Simulation summary

* triclinic C32H30N4O4 (P-1): r2SCAN+rVV10 closest H–O contact distance 0.98 Å, closest C–H contact distance 1.08 Å, closest C–N contact distance 1.33 Å, closest C–C contact distance 1.38 Å, closest C–O contact distance 1.42 Å
* tetragonal CuIrCa2 (P4/mmm): r2SCAN closest Ca–Ir contact distance 2.93 Å, closest Ca–Cu contact distance 3.07 Å
* monoclinic MoW3V2 (C2/m): r2SCAN closest V–V contact distance 2.63 Å, closest V–Mo contact distance 2.65 Å, closest V–W contact distance 2.66 Å, closest W–Mo contact distance 2.69 Å
* trigonal Yb2O2Te (P-3m1): r2SCAN closest Yb–O contact distance 2.23 Å, closest Yb–Te contact distance 3.26 Å
* monoclinic Al5Ga2 (C2/c): r2SCAN closest Al–Al contact distance 2.77 Å, closest Ga–Al contact distance 2.77 Å
* La2IrPtZn4 (Amm2): r2SCAN closest Ir–Zn contact distance 2.62 Å, closest Pt–Zn contact distance 2.65 Å, closest La–Ir contact distance 2.79 Å, closest La–Pt contact distance 2.84 Å
* hexagonal AlPt2Mg4Ge (P-6m2): r2SCAN closest Pt–Al contact distance 2.52 Å, closest Pt–Ge contact distance 2.52 Å, closest Mg–Mg contact distance 2.81 Å, closest Mg–Pt contact distance 2.82 Å
* Sr3Al (Cmcm): r2SCAN closest Sr–Al contact distance 3.38 Å
* Fe2VTe3 (P21/m): r2SCAN+rVV10 closest Fe–Fe contact distance 2.41 Å, closest Fe–Te contact distance 2.55 Å, closest Fe–V contact distance 2.68 Å
* monoclinic TiNaRb3O4 (P21/c): r2SCAN closest Ti–O contact distance 1.82 Å, closest Na–O contact distance 2.31 Å, closest Rb–O contact distance 2.79 Å
* Cd2PtPuO6 (C2/m): r2SCAN closest Pu–O contact distance 1.88 Å, closest Pt–O contact distance 1.99 Å, closest Cd–O contact distance 2.18 Å
* MgI2·2H2O (C2/m): r2SCAN+rVV10 closest O–H contact distance 0.97 Å, closest Mg–O contact distance 2.01 Å, closest H–I contact distance 2.57 Å
* monoclinic NpEr2Cs3S6 (C2/m): r2SCAN+rVV10 closest Er–S contact distance 2.74 Å, closest Np–S contact distance 2.82 Å, closest Cs–S contact distance 3.42 Å
* C2H6ClN5O4 (P-1): r2SCAN+rVV10 closest H–N contact distance 1.01 Å, closest C–N contact distance 1.31 Å, closest O–Cl contact distance 1.45 Å
* tetragonal Pt6VY (P4/mmm): r2SCAN closest Pt–Pt contact distance 2.74 Å, closest V–Pt contact distance 2.74 Å, closest Y–Pt contact distance 2.82 Å
* tetragonal GaCoFe2 (P4/mmm): r2SCAN closest Co–Ga contact distance 2.55 Å, closest Fe–Fe contact distance 2.55 Å
* Hf4C2Sb (Cmcm): r2SCAN closest Hf–C contact distance 2.28 Å, closest Hf–Sb contact distance 2.80 Å
* PbCoRuO6 (P312): r2SCAN+U closest Co–O contact distance 1.89 Å, closest Ru–O contact distance 1.93 Å, closest Pb–O contact distance 2.21 Å
* monoclinic Sn3La5N (C2/m): r2SCAN closest La–N contact distance 2.61 Å, closest La–Sn contact distance 3.30 Å
* Fe7Ir (P4/mmm): r2SCAN closest Fe–Fe contact distance 2.49 Å, closest Fe–Ir contact distance 2.53 Å
* cubic GaRuCoGe (F-43m): r2SCAN closest Co–Ge contact distance 2.55 Å, closest Ru–Ga contact distance 2.55 Å
* monoclinic In3PdBa2 (Cm): r2SCAN closest Pd–In contact distance 2.79 Å, closest Ba–In contact distance 3.49 Å, closest Ba–Pd contact distance 3.54 Å
* orthorhombic Sn3CuLa2 (Fmmm): r2SCAN closest Cu–Sn contact distance 2.48 Å, closest La–Sn contact distance 3.42 Å
* monoclinic Rh2BaSi9 (C2/c): r2SCAN closest Si–Si contact distance 2.35 Å, closest Rh–Si contact distance 2.40 Å, closest Ba–Si contact distance 3.28 Å